DFT results

[ωB97X-V] gas-phase oxidative addition of SiH2Cl2 to RuCl2(CO)2 to form Ru(SiH2Cl)Cl3(CO)2 (remark: a species has a lower, rearranged form; a species is a high-lying triplet, not what would really form): distance in the product between the formerly bonded Si and Cl atoms = 3.27 Å, Si-Cl Mayer BO (cleaved bond, product) = 0.00, interatomic distance R(Ru-Si) of the newly created bond in the product = 2.40 Å, Mayer bond index for the Ru-Si bond formed in the product = 0.82, interatomic distance R(Ru-Cl) of the newly created bond in the product = 2.25 Å, Mayer bond index for the Ru-Cl bond formed in the product = 1.12